crystal & symmetry & case & functional & result \\
\hline
tetragonal BaAu$_2$GaSi & P4/nmm, tetragonal & neutral V$_{Ga}$, 30-atom simulation cell & vdW-DF-cx & electronic density of states near the Fermi level (within about 0.4 eV) 0.529 states/eV per atom \\
anti-CdI2-type Ti2O & P-3m1 & Re substituting for Ti, 1 in 18 & HSE06 & electronic density of states near the Fermi level (within about 0.4 eV) 0.257 states/eV per atom \\
hexagonal Au$_3$Ag$_2$Bi$_3$ & P6$_3$/mcm, hexagonal & - & HSEsol & electronic density of states near the Fermi level (within about 0.4 eV) 0.321 states/eV per atom \\
trigonal Ca$_3$Au$_2$Zn$_2$Sb$_4$ & P-3m1, trigonal & neutral Sb$_{Zn}$, 44-atom simulation cell & r²SCAN-L & electronic density of states near the Fermi level (within about 0.4 eV) 0.155 states/eV per atom \\
trigonal MoSi$_5$C$_6$ & P3m1, trigonal & Ga$_{Si}$ (site 4 of 5), on 1 of 20 sublattice sites & r²SCAN & electronic density of states near the Fermi level (within about 0.4 eV) 0.192 states/eV per atom \\
Co2NiAg & P4/mmm & - & vdW-DF2 & electronic density of states near the Fermi level (within about 0.4 eV) 1.345 states/eV per atom; near-E$_F$ spin polarization -74.63 %; maximum local spin moment 1.692 Bohr magnetons \\
D022 VAl3 & I4/mmm & W substituting for Al (site 2 of 2), 3.7% W & HSE06 & electronic density of states near the Fermi level (within about 0.4 eV) 0.251 states/eV per atom \\
tetragonal CuInSn & P4/nmm, tetragonal & - & PBEsol & electronic density of states near the Fermi level (within about 0.4 eV) 0.376 states/eV per atom \\
tetragonal AuAg$_2$ & I4/mmm, tetragonal & neutral V$_{Ag}$, 27-atom simulation cell & PBEsol & electronic density of states near the Fermi level (within about 0.4 eV) 0.247 states/eV per atom \\
tetragonal Ca$_2$MgPd$_3$Sb$_4$ & P-4m2, tetragonal & - & HSE06 & electronic density of states near the Fermi level (within about 0.4 eV) 0.294 states/eV per atom \\
HfZrAl4 & F-43m & neutral Hf vacancy, 24-atom cell & r²SCAN & electronic density of states near the Fermi level (within about 0.4 eV) 0.386 states/eV per atom \\
monoclinic Fe$_3$Co$_3$PdNi$_9$ & Pm, monoclinic & neutral Fe$_{Ni}$ (site 6 of 9), 32-atom simulation cell & r²SCAN & electronic density of states near the Fermi level (within about 0.4 eV) 0.766 states/eV per atom; near-E$_F$ spin polarization -66.06 %; total spin magnetic moment of the cell 44.3 Bohr magnetons; maximum local spin moment 3.119 Bohr magnetons \\
SrPt3Si2 & P6/mmm & Sb substituting for Si, 16.7% Sb & v2-sregTM & electronic density of states near the Fermi level (within about 0.4 eV) 0.493 states/eV per atom \\
rhombohedral Bi$_3$Se$_4$ & R-3m, rhombohedral & Br$_{Se}$ (6-fold site), on 1 of 16 sublattice sites & r²SCAN+rVV10 & electronic density of states near the Fermi level (within about 0.4 eV) 0.401 states/eV per atom \\
orthorhombic Nb$_2$MoReSe$_8$ & Pmm2, orthorhombic & Fe$_{Mo}$, on 1 of 4 sublattice sites & rVV10 & electronic density of states near the Fermi level (within about 0.4 eV) 0.529 states/eV per atom; near-E$_F$ spin polarization -3.08 %; total spin magnetic moment of the cell 1.658 Bohr magnetons; maximum local spin moment 1.666 Bohr magnetons \\
hexagonal Mg$_{14}$MnGa & P-6m2, hexagonal & - & PBEsol & electronic density of states near the Fermi level (within about 0.4 eV) 0.453 states/eV per atom; near-E$_F$ spin polarization -23.05 %; maximum local spin moment 3.842 Bohr magnetons \\